Calculated properties

## m-ZrO$_2$($\bar{1}$11) fluorinated to 18.0 F per nm², ligand transfer F* + TiCl4 → Cl* + TiFCl3, which hands Cl to a top Zr atom (originally bonded to 5 F and 3 O; already with 2 Cl in place of as many F), periodic surface cell, 1.33 nm² in area
r2SCAN+rVV10 results
remark: other bonds change too; the ligand ends on another atom; the starting surface has a lower form; the surface is metastable, as it has a lower form
Cl-Zr distance after reaction between the atoms meant to be bonded: 4.66 Å